First-principles data

* CaSrO₂ in I4₁/amd, under uniaxial strain of +1.5% in the [110] direction: HSEsol computed band gap 4.88 eV